{"formula": "amorphous InGaZnO4 of low density (5.24 g/cm³)", "case": "O atom (bonded to 3 In; 1.97 Å from the defect) at an O vacancy (charge +2; the missing O was bonded to 3 In and 1 Zn; nearest metals In at 2.4 Å, In at 2.6 Å, Zn at 2.8 Å, In at 3.2 Å and Zn at 3.3 Å)", "xc": "DFT (r2SCAN)", "remark": "such values missed their lab check; a learned potential made the glass; includes a lasting rearrangement of the glass", "oxygen-17 quadrupolar coupling C_Q [MHz]": 5.12, "quadrupolar asymmetry": 0.74}
{"formula": "two-atom system of uncharged H and Na in free space", "case": "lowest electronic state found, relative to the separated-atom limit", "xc": "scalar-relativistic r2SCAN", "remark": "not checked against measurements", "interaction potential at an internuclear distance of 1.2 Å [eV]": 0.887, "interaction potential at an internuclear distance of 1.3 Å [eV]": -0.104, "interaction potential at an internuclear distance of 1.4 Å [eV]": -0.801}
{"formula": "ZrO2:Gd (6.25 cat%) in the monoclinic P21/c phase with compensating V_O on 1.56% of sites", "case": "in-plane lattice fixed to the polar phase's (001) plane at +1% biaxial strain, most stable orientation of this phase, one Zr30Gd2O63 special quasirandom structure", "xc": "DFT (LDA)", "remark": "not checked against measurements", "mean static relative permittivity at constant strain": 19.6, "clamped static out-of-plane κ for the long axis along the film normal and the 2-fold axis in the film plane": 16.4, "one third of the trace of the optical dielectric tensor": 5.22, "minimum principal static dielectric constant (clamped, constant strain)": 16.2, "second-largest principal static permittivity at constant strain": 20.7, "largest principal static dielectric constant at fixed strain": 21.9}
{"formula": "gas-phase dissociative ionization e⁻ + SiCpH3 → SiH3 + Cp⁺ + 2 e⁻", "xc": "PBE0-D3(BJ)//ωB97X-D3(BJ)", "remark": "not checked against measurements", "thermodynamic energy threshold E_thr at 0 K [eV]": 11.11}
{"formula": "OH/H-terminated AlN(10-10) (one OH on each top-layer Al, one H on each top-layer N)", "case": "Hf atom (bonded to 4 Cl, and to 2 O of the surface) of intact adsorbed HfCl4, adsorbed at an areal density of 1.08/nm²", "xc": "HSE06 ΔSCF on r2SCAN+rVV10 geometries", "remark": "not checked against measurements; the surface is metastable, as it has a lower form; less sure for a transition metal in a compound", "Hf 4f7/2 BE shift from Hf with 4 bonded Cl neighbors in HfCl4 vapor [eV]": -2.31}
{"formula": "HfCl4 adsorbed on the amorphous Al2O3 surface carrying 7.2 OH per square nanometre", "case": "0.90 intact molecules per nm²", "xc": "r2SCAN+rVV10", "remark": "one small patch, and a learned potential made the glass; the surface is metastable, as it has a lower form; a bond of the surface opens", "closest bonding distance of adsorbate Cl to surface Al [angstrom]": 2.37, "closest bonding distance of adsorbate Hf to surface O [angstrom]": 2.19, "minimum H-bond length, surface O-H···Cl (H···acceptor distance) [angstrom]": 2.20, "maximum adsorption-induced Hf–Cl bond length change [angstrom]": 0.293}
{"formula": "amorphous In-Ga-Zn oxide (In:Ga:Zn = 1:4:1)", "case": "Ga atom (bonded to 5 O at 1.86 to 2.29 Å), defect-free, quenched sample 2", "xc": "r2SCAN with semicore states", "remark": "such values missed their lab check; a learned potential made the glass", "⁷¹Ga C_Q [MHz]": -22.5}
{"formula": "aqueous [Al(H2O)6]³⁺ ion", "case": "singlet with an octahedral ligand arrangement", "xc": "B3LYP-D4/C-PCM with no outer waters", "r(O–H) for the most positive H [angstrom]": 0.973, "zero-point energy (ZPE) [kJ mol⁻¹]": 400.5, "harmonic ν_s(Al–L) [cm^-1]": 475, "coordination number of Al": 6}
{"formula": "gas-phase ion-pair formation e⁻ + ZrCl(OMe) → ZrCl⁺ + OCH3⁻ + e⁻", "xc": "CCSD(T)//ωB97X-D3(BJ)", "remark": "not checked against measurements; a ground state's spin is unsure", "thermodynamic energy threshold E_thr at 0 K [eV]": 10.39}
{"formula": "amorphous Ga-Zn oxide (Ga:Zn = 1:1)", "case": "Zn atom (bonded to 4 O at 1.87 to 2.11 Å), defect-free, quenched sample 2", "xc": "LAK on r2SCAN geometries", "remark": "such values missed their lab check; a learned potential made the glass", "C_Q(⁶⁷Zn) [MHz]": -25.1}
{"formula": "IrAl", "sg": "Pm-3m", "case": "P migration by the interstitial mechanism", "xc": "r2SCAN + harmonic transition-state theory", "remark": "not checked against measurements; the real crystal is probably full of vacancies, unlike this ideal one; the small cell strains the interstitial, raising its energy; the small cell strains the saddle, raising its energy; most of the impurity would be trapped at vacancies, so a measured diffusivity would be lower", "common logarithm of the diffusion constant in m² s⁻¹ at 100 °C": -15.4, "common logarithm of the diffusion constant in m² s⁻¹ at 400 °C": -11.6, "common logarithm of the diffusion constant in m² s⁻¹ at 800 °C": -9.8, "diffusion E_a (local Arrhenius slope, 400 °C) [eV]": 0.63, "log10 D_0 (D_0 in m²/s, T = 400 °C)": -6.9}
{"formula": "OH-terminated amorphous SiO2 (4.1 OH nm⁻²)", "case": "(cyclopentadienyl)trimethoxohafnium adsorbed on a full inhibitor layer of acetic acid (bound by AcOH + OH* → C2H3O2* + H2O; 3.4 per nm²), less one molecule per cell,, slab cell with a surface area of 1.45 nm²", "xc": "transition-state theory on rev-vdW-DF2//r2SCAN+rVV10", "remark": "not checked against measurements; one patch of a glass that a learned potential made; the slab has a lower form; with estimated vibrations", "log10 of the molecular desorption rate constant in s⁻¹ at 150 °C": 11.7}
{"formula": "Ga vacancy near the interface of Al2O3 on GaN(0001)", "case": "6.1 Å inside GaN from its Ga-polar (0001) interface with Al2O3 (interface 1), bonded to 4 N", "xc": "HISS", "remark": "one site in one model; the defect moves or rebonds away from this site; the same calculation in HSE06 missed its lab check", "energy of the +4/+3 transition level relative to the valence-band edge of GaN [eV]": 0.31, "energy of the +3/0 transition level relative to the valence-band edge of GaN [eV]": 1.07}
{"formula": "bare W(110)", "case": "reaction BH3 → BH2* + H* (dissociative adsorption), 1.13 nm² cell", "xc": "r2SCAN+rVV10", "remark": "this method missed its lab check on barriers", "surface reaction barrier from the adsorbed reactant, E_act [eV]": 0.33, "apparent barrier referenced to separated reactants [eV]": -3.11, "energy barrier of the reverse step [eV]": 0.42}
{"formula": "hydroxylated m-HfO2(-111) with 2.3 terminal and 2.3 bridging OH groups per nm²", "case": "band of the O-H stretch of hydrogen-bonded OH bonded to two Hf (the lower in wavenumber of 2 such; one mode per cell) at the reacting site after the step O-H* + HfI4 → O-HfI3* + HI, A_cell = 1.3 nm²", "xc": "rev-vdW-DF2", "remark": "the product may have lower forms", "d_avg of the bonds involved in the stretching mode [angstrom]": 1.019}
{"formula": "indium-doped wurtzite AlN (33.3% of cation sites)", "case": "(0001) thin film, +3% epitaxial strain, one Al32In16N48 SQS supercell, lowest unconstrained path found for ferroelectric switching of 48 f.u.", "xc": "HSE06 on r2SCAN+rVV10 geometries", "calculated E_g (at the transition state) [eV]": 2.7}
{"formula": "amorphous 2:1:1 indium-gallium-zinc oxide", "case": "O atom (bonded to 1 Ga and 2 Zn at 1.83 to 1.93 Å), melt-quench model no. 3, without defects", "xc": "DFT (r2SCAN)", "remark": "such values missed their lab check; a learned potential made the glass", "oxygen-17 quadrupolar coupling C_Q [MHz]": 4.89, "quadrupolar asymmetry": 0.30}
{"formula": "zinc-blende GaP", "sg": "F-43m", "case": "interstitial Co", "xc": "DFT (r2SCAN)", "minimum Co–Ga interatomic distance in charge state +1 [angstrom]": 2.46, "minimum Co–P interatomic distance in charge state 0 [angstrom]": 2.22}
{"formula": "bixbyite In2O3", "case": "Pt replacing In, 8a site, CN = 6 (O), d_avg = 2.18 Å", "xc": "hybrid DFT (HSE06)", "remark": "this charge state isn't settled", "minimum Pt–O interatomic distance in charge state +2 [angstrom]": 1.95, "Pt dopant offset from the lattice site at q = +2 [angstrom]": 0.00, "minimum Pt–O interatomic distance in charge state +1 [angstrom]": 2.03, "Pt dopant offset from the lattice site at q = +1 [angstrom]": 0.01}
{"formula": "an O vacancy near the interface of amorphous Al2O3 on amorphous InGa3Zn2O8", "case": "3.1 Å into the amorphous Al2O3 from interface 2, at a site bonded to 3 Al", "xc": "TASK", "remark": "one site in one model; one charge is only metastable; the same calculation in HSE06 missed its lab check", "+1/0 trap level above the valence band edge of amorphous InGa3Zn2O8 [eV]": 3.02}
{"formula": "diamond cubic Si", "case": "interstitial Ag atom, charge state +1, free-carrier scattering neglected, defect concentration 1 × 10²⁰ cm⁻³", "xc": "r2SCAN + T-matrix and Boltzmann transport", "remark": "this method missed its lab check on dopants that give free carriers", "κ_ph at 300 K for a 20 nm phonon-boundary scattering length [W/(m·K)]": 13.2, "κ_ph at 300 K for a 100 nm phonon-boundary scattering length [W/(m·K)]": 25.1, "κ_ph at 300 K for a 1000 nm phonon-boundary scattering length [W/(m·K)]": 37.0}
{"formula": "a-In-Zn-O (In:Zn = 5:1) containing an F_i defect", "case": "site of a twofold-coordinated fluoride anion at charge -1, F–In distances of 2.14 and 2.21 Å, Fermi energy at the conduction band edge, with respect to ½F2", "xc": "hybrid DFT (HSE06)", "remark": "a learned potential made the glass; not checked against measurements; one site in one model", "defect formation energy E^f[X^q] for q = -1 [eV]": -2.82}
{"formula": "otherwise H-passivated GaN(0001) slab in which one Sc replaces the nearest like top-layer atom not bonded to the reactive site", "case": "reaction CH3* + H* → CH4(g) (recombinative desorption) at two neighbouring top atoms (Ga-CH3 and Ga-H), H adatoms at 0.75 per surface atom, 1.05 nm² cell", "xc": "rev-vdW-DF2//r2SCAN+rVV10", "remark": "r2SCAN+rVV10 missed its lab check on barriers; the surface rearranged as it relaxed", "activation energy barrier (E_a) [eV]": 3.32, "energy barrier of the reverse surface reaction, from adsorbed products [eV]": 0.60}
{"formula": "tetragonal (P42/nmc) ZrO2", "case": "clamped to the polar phase's (101) plane at 0% biaxial strain, in its own lowest orientation", "xc": "r2SCAN+rVV10", "mean Born effective charge on Zr atoms [e]": 5.45, "mean Born effective charge on O atoms [e]": -2.72}